| formula | symmetry | case | method | remark | net moment [μB/atom] | lab value |
|---|---|---|---|---|---|---|
| Ni₆CuGe | P6̄m2 | +3% [11̄00] uniaxial strain | DFT-PBEsol | - | 0.18 | - |
| Fe3Co6Ni2Pd4 | Cm | Cm order with 33% unlike pairs | DFT-PBEsol | - | 1.38 | - |
| trirutile Ta₂VO₆ | - | +1% biaxial strain parallel to (100) | DFT (r2SCAN) | not the ground state | 0.33 | - |
| MnBiO4 | I41/amd | spins up-up-down-down | DFT-PBEsol | - | 0.00 | - |
| Co₅Si₆ | Immm | - | DFT (r2SCAN) | - | 0.29 | - |
| SrFeBi₂O₆ | R3 | up-up-down magnetic order | hybrid DFT (HSE06) | - | 0.13 | - |
| PtCo₄Ni₃ | Pmm2 | - | HISS | doubtful: the cells may be in different spin or electronic states, so their differences needn't come from the stated change | 1.35 | - |
| SmCoSi | P4/nmm | - | mBEEF | - | 2.09 | - |
| KMnAs | P4/nmm | constrained to the BaMnAs lattice | TASK | - | 1.46 | - |
| CrSe₂ | - | atomically thin sheet | DFT (r2SCAN) | not the ground state | 0.77 | - |
| W₃CoNi₄ | P4/mmm | constrained to the Fe₃CoNi₄ lattice | OFR2 | - | 0.28 | - |
| Sc3Mn2IrSnGe2 | Amm2 | - | DFT (r2SCAN) | - | 0.76 | - |
| W₃VS₇Te | P3m1 | ferromagnetic | DFT-PBEsol | - | 0.06 | - |
| Cr₃RuAl₄ | P4/mmm | - | r2SCAN+rVV10 | - | 1.17 | - |
| MnCo₂Al₃ | P4/mmm | - | HSEsol | - | 0.93 | - |
| LaMn2Al5 | I4/mmm | - | DFT-PBEsol | - | 0.00 | - |
| BaAg₂CuF₈ | I4̄ | under an applied pressure of 15 GPa | MS-PBEl | - | 0.08 | - |
| La₃MnAlS₇ | P6₃ | ferromagnetic | HSE12 | - | 0.42 | - |
| NdCuAl | P6̄2m | - | v2-sregTM | - | 1.10 | saturation moment per atom 0.6 μB (Fe2P type, printed per rare-earth atom) |
| Mn₂InGe | P4/mmm | - | DFT (r2SCAN) | doubtful: it relaxed to a cell whose proportions differ from the given one's by over 8% | 1.89 | - |
| Ta₅Fe | Cmmm | ferromagnetic | MGGAC | - | 0.07 | - |
| Ti2CrCoPt2Al2 | P-4m2 | - | TM | doubtful | 0.12 | - |
| ScCr₅N₆ | C2/m | under an applied pressure of 4 GPa | BEEF-vdW | - | 1.11 | - |
| tetragonal rutile VO₂ | - | applied [110]–[001] shear of +2.4% | MS-PBEl | - | 0.33 | - |
| FePtPd₃Ir₃ | Pmm2 | parallel spins | DFT-PBEsol | - | 0.40 | - |
| Fe₂Ni | P3̄m1 | -2% biaxial strain parallel to (112̄0) | DFT (LDA) | - | 1.52 | - |
| Hf4ZrCo5 | P4/mmm | - | DFT (r2SCAN) | - | 0.48 | - |
| Fe₅Si | P6̄2m | +1% biaxial strain parallel to (0001) | BLYP | - | 1.93 | - |
| LaMnGe | P4/nmm | +2% [001] uniaxial strain | DFT-PBEsol | - | 0.62 | - |
| FeNiSi | P6₃/mmc | - | DFT-PBEsol | - | 0.51 | - |
| PuMg2 | Fd-3m | - | LDA (VWN) | - | 2.02 | - |
| USb₂ | P4/nmm | - | HSE12 | not the ground state | 0.68 | - |